According to DFT (r2SCAN), interstitial Rh diffusion in AlTi<sub>2</sub>N in P6<sub>3</sub>/mmc, no. 194 has a Rh magnetic moment at the saddle point of 0 Bohr magnetons, a V<sub>rel</sub> (saddle point) of 13.0 Å^3, a shortest Rh-Al interatomic distance at the saddle point of 2.24 Å and a shortest Rh-Ti interatomic distance at the saddle point of 2.50 Å.

At the DFT (r2SCAN) level, interstitial H in amorphous Al-Sn-Zn oxide (Al:Sn:Zn = 1:2:4) (mean over sites) (remark: a learned potential made the glass; not checked against measurements; the RPA puts such levels lower in energy; some of its traps are shallow in r2SCAN, and may ionise in a larger cell) shows an E<sub>c</sub> − ε(1+/1-) of -0.46 eV.

According to r²SCAN+rVV10, a single Ta adatom on monolayer h-BN under 1.5% of biaxial tension (remark: this method missed its lab check on barriers; the search for paths was incomplete; a saddle lies slightly off the traced path; the program warned about an electronic state; assumes that the spin changes freely along the path; functionals disagree on its spin) has a hopping barrier along the easiest diffusion direction of 0.180 eV.

At the DFT (r2SCAN) level, a Ga atom (bonded to 4 O; to 5 O without the defect; 2.55 Å from the defect) at an O vacancy (charge 0; the missing O was bonded to 1 In and 2 Ga; nearest metals Ga at 1.5 Å, In at 1.6 Å, Ga at 2.6 Å, Ga at 3.3 Å and In at 3.4 Å) in amorphous In-Ga oxide (In:Ga = 1:1) (remark: not checked against measurements; a learned potential made the glass; with the core hole its sign may differ) shows a ΔE<sub>B</sub>(Ga 1s, initial state) with respect to the pristine-film Ga average of 0.35 eV and a Ga 1s binding energy shift without final-state effects, relative to the same atom in the absence of the defect of 0.37 eV.

According to rev-vdW-DF2//r²SCAN+rVV10, the ligand transfer F* + AlCl(CH3)2 → Cl* + AlF(CH3)2, which hands Cl to the added Al atom (originally bonded to 5 F; already with 1 Cl in place of as many F) on α-AlF3(01-12) with one added AlF3 unit (1.92 nm² cell) (remark: r2SCAN+rVV10 missed its lab check on barriers; a higher saddle may lie on the way; a lower path may exist; the saddle covers only part of the step) has an energy barrier from the adsorbed state of 2.49 eV, a transition-state energy relative to the separated reactants of 0.58 eV, an E<sub>TS</sub> − E<sub>products</sub>(ads) of 2.74 eV and a max_(i<j) (E<sub>j</sub> − E<sub>i</sub>) along the reaction path, including desorption of 2.49 eV.

At the DFT (r2SCAN) level, the P_Ni substitutional defect at the (111) twin boundary in MnP-type NiSi (Ni substitutional site, 0.6 Å off the boundary plane, 1 solute/1.14 nm²) (remark: not checked against measurements) shows a segregation energy relative to a substitutional site in bulk NiSi (negative = favorable segregation) of -1.25 eV.

At the RPBE//rev-vdW-DF2 level, atomic Al adsorbed on Al-terminated θ-CuAl2(001) precovered with 8.2 F per nm² (lateral cell area: 1.83 nm²) (remark: the same calculation in rev-vdW-DF2 missed its lab check on clean surfaces; the surface itself rearranges; may include a further rebuilding of the surface; the clean surface's cell may differ in width) shows a shift in adsorption energy vs. the clean surface (positive if weaker) of 0.64 eV.

At the hybrid DFT (HSE06) level, Hf-site Pt in ZrHfO<sub>4</sub> in Pc, no. 7 (polar orthorhombic phase, Hf and Zr in alternate (001) planes, charge -3, spin 1/2, about C1 symmetry, nucleus: Zr with 7 O at 2.07 to 2.32 Å, 3.9 Å from the atom with the most spin) (remark: not checked against measurements; this charge is never the stable one; the sign means little, as η is near 1) shows a ⁹¹Zr nuclear quadrupole coupling constant (NQCC) of 23.9 MHz and an electric field gradient asymmetry parameter of 0.93.

At the hybrid DFT (HSE06) level, a Ti vacancy in a stack of amorphous ZrO2 between TiN(001) electrodes with 5.2 more O per nm² (in the interfacial atomic layer of the electrode at interface 1, 5 N and 1 O nearest neighbours, areal density 8.6×10¹³ cm⁻²) (remark: one site in one model; includes another atom's leaving its site; includes a wider rearrangement of the stack; a hybrid's energy for a metal is a doubtful reference; not checked against measurements) shows a formation energy at the electrode's Fermi level against hcp Ti of 4.35 eV.

According to rev-vdW-DF2, the Al(CH<sub>3</sub>)<sub>2</sub>Cl* → Al(CH<sub>3</sub>)<sub>2</sub>* + Cl* step on a η2-CuAl(001) slab with Al/Cu termination, Miller indices referred to axes b < c < a (remark: this method puts whole depositions too far uphill) has an energy of reaction with all species adsorbed separately of 0.17 eV.

At the PBEsol on HSE06 geometries level, Al-site Sc adjacent to Al-site Li in wurtzite AlN in P6<sub>3</sub>mc, no. 186 (charge +1, spin 3/2, about Cs symmetry, nucleus: Li with 4 N at 1.99 to 2.11 Å, part of the defect, 2.11 Å from the atom with the most spin) shows a ⁷Li isotropic hyperfine coupling constant of -3.44 MHz, a ⁷Li dipolar hyperfine coupling T (A∥ = a<sub>iso</sub> + 2T) of -0.73 MHz, a ⁷Li quadrupole coupling constant (QCC) of 0.05 MHz and a spin density integrated over the atom's Voronoi cell of 0.098 electrons.

According to PBE0-D3(BJ)/SMD//B3LYP-D4, the aqueous oxidation of the Si-B bond of SiH2(OH)-BH3⁻ (a cluster model of boron-doped silicon) by H2O2 (pathway other than the lowest located, oxidation via two or more elementary steps, 3 additional waters treated explicitly, 1 molar etchant) (remark: this method missed its lab check) has an effective activation Gibbs energy at 25 °C (maximum rise above the lowest preceding minimum, reactants included) of 133.2 kJ mol⁻¹.

According to HSE06 ΔSCF, a Ge atom (bonded to 1 O at 1.79 Å and 3 Ge at 2.44 to 2.67 Å; 1.6 Å from the defect's centre; 1.5 Å into the Ge from the interface) at an O vacancy (charge 0; 0.9 Å into the Ge from the interface) in a stack of GeO<sub>2</sub>/Ge(001) (remark: atoms' shifts narrowly missed their lab check; one small model of the interface) has a ΔE<sub>B</sub>(Ge 2p) referenced to the mean E<sub>B</sub> inside the Ge without the defect of 0.49 eV.

At the r²SCAN+rVV10 level, the ligand transfer O* + SOBr2 → O-SOBr* + Br*, which hands Br to a top Si atom (originally bonded to 4 O) on amorphous SiO2 with 1.4 free OH per nm² (1.45 nm² cell) (remark: not checked against measurements; one patch of a glass that a learned potential made; the site is in a strained three-membered ring; the surface is metastable, as it has a lower form) shows an adsorption energy of the reactant in the initial state, negative when bound of -0.80 eV and a product energy with respect to the separated reactants of -1.08 eV.

According to PBEsol on HSE06 geometries, an O interstitial adjacent to Ga-site Sn in β-Ga<sub>2</sub>O<sub>3</sub> in C2/m, no. 12 (charge 0, spin 1/2, on the Ga site with 6 O at a mean 2.00 Å, about C1 symmetry, nucleus: Ga with 6 O at 1.86 to 2.20 Å, 3.37 Å from the atom with the most spin) (remark: this charge is never the stable one; the isotropic part lacks core polarization) has a ⁶⁹Ga isotropic hyperfine coupling of -28.4 MHz and a ⁶⁹Ga anisotropic hyperfine parameter b (A∥ = a + 2b) of 0.81 MHz.

According to r²SCAN+rVV10, a free-standing (001) film of 6 cation layers cut from polar orthorhombic (Pca21) Hf0.5Zr0.5O2 (polar axis c, Hf and Zr in alternate planes, 1×2 cell, with 2 × (OH⁻ added on the positive face and H⁺ added on the negative face), doped with 2 Ga for Hf and 1 O vacancy per 53 Å² cell, dopants in the middle layers) (remark: not checked against measurements; the doped film is only metastable; includes a lasting rearrangement of the host; sensitive to the arrangement of H; the k-mesh can miss a band edge) has an ionization potential (IP) on the positive-polarization side of 6.84 eV, a VBM depth below the vacuum level of the negative polar face of 7.00 eV, an electron affinity (EA) on the face with positive polarisation charge of 2.75 eV, an electron affinity of the negative polar surface of 2.90 eV and a computed energy band gap (counting any surface states) of 4.10 eV.